| compound | case | theory | remark | mean metal–ligand bond distance ⟨d⟩ in metal layer 1 numbered from the surface and averaged over the two faces [Å] | mean metal–ligand bond distance ⟨d⟩ in metal layer 2 numbered from the surface and averaged over the two faces [Å] | mean metal–ligand bond distance ⟨d⟩ in metal layer 3 numbered from the surface and averaged over the two faces [Å] |
|---|---|---|---|---|---|---|
| unsupported c-ZrO2(111) film (P-43m, 5 cation layers) | 2 substitutional (NH)_O per 45 Å² of each surface | r2SCAN+rVV10 | not checked against measurements; the film left that phase as it relaxed, and what it became depends on the search | 2.193 | 2.166 | 2.166 |